Sc$_{3}$PtGa$_{5}$ (P$\bar{6}$2m, no. 189), neutral Pt$_\text{Sc}$ defect, calculated in a cell of 27 atoms by MS-PBEl => average DOS within approximately ±0.4 eV of the Fermi level 0.361 states/eV per atom
Pd$_{2}$Sn$_{3}$ (P6$_{3}$/mmc, no. 194), Ag$_\text{Pd}$ defect, 1 in every 12 substituted by r²SCAN+SOC => average DOS within approximately ±0.4 eV of the Fermi level 0.339 states/eV per atom
La$_{2}$MnZnN (P4/mmm, no. 123) by SOGGA11 => average DOS within approximately ±0.4 eV of the Fermi level 0.755 states/eV per atom, maximum atom-resolved spin moment 2.714 μB
covellite CuS (P63/mmc) by mBEEF => average DOS within approximately ±0.4 eV of the Fermi level 0.338 states/eV per atom
Cu$_{3}$In (I4/mmm, no. 139), Au$_\text{Cu}$ defect (site 2 of 2), 1 in every 24 substituted by r²SCAN => average DOS within approximately ±0.4 eV of the Fermi level 0.267 states/eV per atom
epsilon-Fe$_{5}$Al$_{8}$, Sn$_\text{Al}$ defect (11-fold site), 1 in every 16 substituted by r²SCAN => average DOS within approximately ±0.4 eV of the Fermi level 0.379 states/eV per atom, near-E$_{F}$ spin polarization -21.37 %, M$_{tot}$ per cell 17.31 μB, maximum atom-resolved spin moment 2.408 μB
BaCa2Au2 (Cmc21), La substituting for Ba, 1 in 6 by r²SCAN+SOC => average DOS within approximately ±0.4 eV of the Fermi level 0.681 states/eV per atom
LaPdZn$_{2}$Si (Imm2, no. 44), In$_\text{Si}$ defect, 11.1% In-doped by GGA-PBEsol => average DOS within approximately ±0.4 eV of the Fermi level 0.527 states/eV per atom
HfZr$_{2}$Ti$_{3}$N$_{6}$ (P2/m, no. 10), C$_\text{N}$ defect (next to 4 Ti and 2 Zr), 1 in every 12 substituted by rev-vdW-DF2 => average DOS within approximately ±0.4 eV of the Fermi level 0.400 states/eV per atom
La3PbC (Pm-3m), neutral Pb vacancy, 40-atom cell by optB86b-vdW => average DOS within approximately ±0.4 eV of the Fermi level 0.710 states/eV per atom
Zr2Pd2Cu2GaAl (P-4m2) by r²SCAN => average DOS within approximately ±0.4 eV of the Fermi level 0.415 states/eV per atom
niobium diselenide (NbSe$_{2}$) (P6$_{3}$/mmc, no. 194), Cu$_\text{Nb}$ defect (site 2 of 2), 1 in every 12 substituted by HSE => average DOS within approximately ±0.4 eV of the Fermi level 0.503 states/eV per atom
VZrCN (R$\bar{3}$m, no. 166), neutral Zr$_\text{V}$ defect, calculated in a cell of 32 atoms by r²SCAN => average DOS within approximately ±0.4 eV of the Fermi level 0.390 states/eV per atom
Zr$_{2}$TiMo$_{3}$N$_{6}$ (P312, no. 149), C$_\text{N}$ defect, 1 in every 18 substituted by GGA-PBEsol => average DOS within approximately ±0.4 eV of the Fermi level 0.333 states/eV per atom
Fe$_{2}$AlSi (P4/mmm, no. 123), Cu$_\text{Fe}$ defect, 1 in every 16 substituted by r²SCAN => average DOS within approximately ±0.4 eV of the Fermi level 0.632 states/eV per atom
Rh5Ni2 (I4/mmm) by GGA-PBEsol => average DOS within approximately ±0.4 eV of the Fermi level 1.551 states/eV per atom, near-E$_{F}$ spin polarization -9.04 %, maximum atom-resolved spin moment 0.401 μB